Calculated properties

| formula | case | theory | remark | result |
|---|---|---|---|---|
| P substituting for Al at the Σ7 (321)[-111] symmetric tilt grain boundary in CsCl-type RuAl | Γ = 1/1.00 atoms/nm² | PBEsol | not checked against measurements | ΔE_seg for the lowest-energy segregation site, bulk RuAl substitutional reference (negative = attractive) -0.54 eV |
| Al-site P at the commensurate RuAl(110)/TiN(111) heterointerface, Ti-terminated on the TiN side | most compressed Al site substituted (one solute per 1.64 nm²), 13:21 commensurate cells, misorientation 11.3°, TiN strains 1.7% and -1.2% | r2SCAN | not checked against measurements; an idealized interface, with no sites tried inside the TiN | segregation energy from substitutional solution in the RuAl bulk (negative when the solute is bound) 0.40 eV |
| S substituting for Al at the metastable form of the coincidence interface of RuAl(110) with O-terminated α-quartz SiO2(0001) | solute coverage 1 atom per 1.26 nm², 10:6 coincidence cell, 0° rotation, SiO2 strained 1.1% and -1% | r2SCAN | not checked against measurements; an idealized interface, with no sites tried inside the SiO2; the partner has distorted; the clean interface may be only metastable; may not be fully relaxed; the host has moments that may be an artifact; the interface was relaxed in a higher electronic state; the solute relaxes over 1 Å off that site | ΔE_seg for the lowest-energy segregation site, bulk RuAl substitutional reference (negative = attractive) -1.49 eV |